LaPd5P2 in Immm, (103) slab; r2SCAN meta-GGA; work function φ: 4.34 eV
Hf2Mo3Si4 in P41212; r2SCAN meta-GGA; calculated density: 9.09 g/cm³; E_hull (compound itself excluded from the hull): 7 meV/atom; E_coh per atom: 6.04 eV per atom; DOS at the Fermi level: 0.48 per eV per atom
Be15TiS16 in I-43m; r2SCAN meta-GGA; calculated density: 2.41 g/cm³; E_hull (compound itself excluded from the hull): 66 meV/atom; E_coh per atom: 4.58 eV per atom
davidlloydite (Zn3(AsO4)2·4H2O); HSE06 hybrid DFT; total magnetic moment per atom: 0.00 μB per atom
Cd4BeTe5 in I-4; r2SCAN meta-GGA; formation energy per atom: -0.53 eV per atom
Tl2PdBr4 in P4/mmm, (221) slab; r²SCAN+rVV10; surface energy γ: 0.25 J m-2
spinel ZnGa2O4 in Fd-3m; evGW0 from r²SCAN; E_g^dir (evGW₀): 5.52 eV
CuAl3P2Se2 in P-4m2; an optimally tuned hybrid (PBE-based); tuned SR EXX fraction: 27.7 %; spatial spread of the Wannier orbital on which the hybrid functional is tuned: 0.67 Å²
NaCa8Mn15Sb16 in Cm; r²SCAN+rVV10; calculated density: 4.94 g/cm³; E_hull (compound itself excluded from the hull): 18 meV/atom; E_coh per atom: 3.51 eV per atom; DOS at the Fermi level: 0.14 per eV per atom
Sc16Co24NiIr7 in C2/m, (100) slab; r2SCAN meta-GGA; surface energy γ: 2.09 J m-2
La2O in P4/mmm; r2SCAN meta-GGA; shear modulus: 29 GPa; modulus of elasticity: 77 GPa
FeAsSe in P21/c, (100) slab, spin polarization neglected; r2SCAN meta-GGA; work function φ: 4.99 eV
Hf2V3Co in P63/mmc; r2SCAN meta-GGA; formation energy per atom: -0.14 eV per atom
Bi4Te3S3 in R3m; r²SCAN+D4; total magnetic moment per atom: 0.00 μB per atom
ZnInGeAs3 in I-42d; r²SCAN+rVV10; shear modulus: 37 GPa; modulus of elasticity: 93 GPa
A15 W, dilute Au impurity; r2SCAN meta-GGA; solution energy of Au on the W site: 1.24 eV; ΔH_sol(Au on W site) at saturation: 1.24 eV; volume change per Au atom substituting for W: -0.5 Å3
diamond-cubic Ge, (110) slab; DFT-LDA; work function φ: 4.88 eV; vs expt.: Ge (diamond, Fd-3m): work function 4.8 eV
TlHP2O7 in P21/c, (011) slab; r²SCAN+rVV10 (remark: perhaps lowered by a distortion); surface energy γ: 0.52 J m-2
MgZn3S4 in P-43m, In on Mg's site; the study of a defect in DD-RSH-CAM (with r²SCAN's lattice and size correction); DD-RSH-CAM donor ionization energy: 0.37 eV; DD-RSH-CAM acceptor ionisation energy of the defect, measured from the valence band edge: 3.99 eV; deepest defect level from the nearest band edge (DD-RSH-CAM): 0.37 eV
Ti6VGa5 in P2/m; r2SCAN meta-GGA; maximum magnetic moment on an individual atom: 1.78 μ_B; magnetic polarization J: 0.00 T; magnitude of the spin polarization at the Fermi level: 0.00 %; energy gain of the FM state over the most stable alternative spin configuration: -52 meV per magnetic atom
La2Ni4SnSb3 in P-4m2; r2SCAN meta-GGA; formation energy per atom: -0.73 eV per atom
Zr2Fe3Al in P63/mmc; r2SCAN meta-GGA; maximum magnetic moment on an individual atom: 2.33 μ_B; magnetic polarization J: 0.00 T; magnitude of the spin polarization at the Fermi level: 0.00 %; energy gain of the FM state over the most stable alternative spin configuration: -14 meV per magnetic atom
Th2OsGe in P21/m; r²SCAN+rVV10; bulk modulus B: 101 GPa
Al8Ge in I4/mmm, O_i; revTPSS (remark: sensitive to the k-mesh); E_bind (single O interstitial): 3.52 eV